Calculations on CaP [P-62m] with PBEsol, with the gap widened to HSE06's yield an optical dielectric constant ε_∞ with the gap opened to match HSE06 of 7.1 and a static dielectric constant ε_0 with a scissor correction to the HSE06 gap of 12.3. Calculations on CsErO₂ [P6₃/mmc] with PBEsol, with the gap widened to HSE06's (remark: 4f levels left out) yield an optical dielectric constant ε_∞ with the gap opened to match HSE06 of 3.8 and a static dielectric constant ε_0 with a scissor correction to the HSE06 gap of 21.6. Calculations on NaNbS₂ [P6₃/mmc] (carriers: electrons) with PBEsol, with the gap widened to HSE06's yield an optical dielectric constant ε_∞ with the gap opened to match HSE06 of 9.8 and a static dielectric constant ε_0 with a scissor correction to the HSE06 gap of 11.7. With PBEsol, with the gap widened to HSE06's, we obtain for ZnSc₂S₄ thiospinel an optical dielectric constant ε_∞ with the gap opened to match HSE06 of 6.5 and a static dielectric constant ε_0 with a scissor correction to the HSE06 gap of 16.8. With PBEsol, with the gap widened to HSE06's, we obtain for MgCd2S3 [Cmc21] an optical dielectric constant ε_∞ with the gap opened to match HSE06 of 4.6 and a static dielectric constant ε_0 with a scissor correction to the HSE06 gap of 7.8. With PBEsol, with the gap widened to HSE06's, we obtain for Zn₄O₃Se [I4̄2m] an optical dielectric constant ε_∞ with the gap opened to match HSE06 of 5.2 and a static dielectric constant ε_0 with a scissor correction to the HSE06 gap of 11.0. With PBEsol, with the gap widened to HSE06's, we obtain for 1T-PtS₂ [P3̄m1] an optical dielectric constant ε_∞ with the gap opened to match HSE06 of 12.9 and a static dielectric constant ε_0 with a scissor correction to the HSE06 gap of 14.0. Calculations on 1T-GeS₂ [P3̄m1] with PBEsol, with the gap widened to HSE06's yield an optical dielectric constant ε_∞ with the gap opened to match HSE06 of 7.9 and a static dielectric constant ε_0 with a scissor correction to the HSE06 gap of 16.7. Calculations on ordered Sc₀.₅Al₀.₅N [Pmc2₁] with PBEsol, with the gap widened to HSE06's yield an optical dielectric constant ε_∞ with the gap opened to match HSE06 of 5.1 and a static dielectric constant ε_0 with a scissor correction to the HSE06 gap of 11.8. With PBEsol, with the gap widened to HSE06's, we obtain for CoSbS [P213] an optical dielectric constant ε_∞ with the gap opened to match HSE06 of 20.4 and a static dielectric constant ε_0 with a scissor correction to the HSE06 gap of 30.6. Calculations on chalcopyrite-type LiPN₂ with PBEsol, with the gap widened to HSE06's yield an optical dielectric constant ε_∞ with the gap opened to match HSE06 of 3.8 and a static dielectric constant ε_0 with a scissor correction to the HSE06 gap of 8.7. With PBEsol, with the gap widened to HSE06's, we obtain for MoSe₂ [R3m] an optical dielectric constant ε_∞ with the gap opened to match HSE06 of 13.2 and a static dielectric constant ε_0 with a scissor correction to the HSE06 gap of 13.7.